SnB4O7 in Pmn21; HSE06 hybrid DFT; minimum vertical separation between the two lowest conduction bands near the CBM (HSE06, up to 5 eV): 0.89 eV
Sr2MgTeO6 in C2/m; HSE06 hybrid DFT; minimum vertical separation between the two lowest conduction bands near the CBM (HSE06, up to 5 eV): 2.83 eV
TaSbO4 in Pnna; HSE06 hybrid DFT; minimum vertical separation between the two lowest conduction bands near the CBM (HSE06, up to 5 eV): 0.00 eV
CaBiO3 in P21/c; HSE06 hybrid DFT; minimum vertical separation between the two lowest conduction bands near the CBM (HSE06, up to 5 eV): 0.14 eV
Y2HfO5 in Cmcm; HSE06 hybrid DFT; minimum vertical separation between the two lowest conduction bands near the CBM (HSE06, up to 5 eV): 1.15 eV
LuAlO3 in Pnma; HSE06 hybrid DFT; minimum vertical separation between the two lowest conduction bands near the CBM (HSE06, up to 5 eV): 0.46 eV
RaTi2O5 in Pnma; HSE06 hybrid DFT; minimum vertical separation between the two lowest conduction bands near the CBM (HSE06, up to 5 eV): 0.00 eV
RaCaTi2O6 in P4/mmm; HSE06 hybrid DFT; minimum vertical separation between the two lowest conduction bands near the CBM (HSE06, up to 5 eV): 0.00 eV
alpha-strontium metatantalate; HSE06 hybrid DFT; minimum vertical separation between the two lowest conduction bands near the CBM (HSE06, up to 5 eV): 0.17 eV
SrMg2Ga2N4 in Cm; HSE06 hybrid DFT; minimum vertical separation between the two lowest conduction bands near the CBM (HSE06, up to 5 eV): 1.93 eV
Ti2ON2 in P1; HSE06 hybrid DFT; minimum vertical separation between the two lowest conduction bands near the CBM (HSE06, up to 5 eV): 0.72 eV
Mg2Ga2O5 in R3m; HSE06 hybrid DFT; minimum vertical separation between the two lowest conduction bands near the CBM (HSE06, up to 5 eV): 1.58 eV
scheelite-type zirconium germanate; HSE06 hybrid DFT; minimum vertical separation between the two lowest conduction bands near the CBM (HSE06, up to 5 eV): 0.42 eV
orthorhombic bismuth metasilicate in Cmc21; HSE06 hybrid DFT; minimum vertical separation between the two lowest conduction bands near the CBM (HSE06, up to 5 eV): 0.40 eV
BiMgO3 in R3; HSE06 hybrid DFT; minimum vertical separation between the two lowest conduction bands near the CBM (HSE06, up to 5 eV): 2.21 eV
BiMg2O4 in Fd-3m; HSE06 hybrid DFT (remark: without spin-orbit coupling); minimum vertical separation between the two lowest conduction bands near the CBM (HSE06, up to 5 eV): 0.19 eV
Hg2Nb2O7 pyrochlore; HSE06 hybrid DFT; minimum vertical separation between the two lowest conduction bands near the CBM (HSE06, up to 5 eV): 2.43 eV
Bi4O7 in P-1; HSE06 hybrid DFT; minimum vertical separation between the two lowest conduction bands near the CBM (HSE06, up to 5 eV): 1.01 eV
bismuth silicon oxide in I23; HSE06 hybrid DFT; minimum vertical separation between the two lowest conduction bands near the CBM (HSE06, up to 5 eV): 0.03 eV
La2GaN3 in C2/c; HSE06 hybrid DFT; minimum vertical separation between the two lowest conduction bands near the CBM (HSE06, up to 5 eV): 0.01 eV
PtSi3P2 in P1, carriers: electrons; HSE06 hybrid DFT; minimum vertical separation between the two lowest conduction bands near the CBM (HSE06, up to 5 eV): 0.72 eV
CdZnS2 in P-4m2, carriers: electrons; HSE06 hybrid DFT; minimum vertical separation between the two lowest conduction bands near the CBM (HSE06, up to 5 eV): 1.91 eV
SrSiN2 in P21/c; HSE06 hybrid DFT; minimum vertical separation between the two lowest conduction bands near the CBM (HSE06, up to 5 eV): 0.58 eV
orthorhombic neodymium gallate; HSE06 hybrid DFT (remark: without spin-orbit coupling); minimum vertical separation between the two lowest conduction bands near the CBM (HSE06, up to 5 eV): 1.04 eV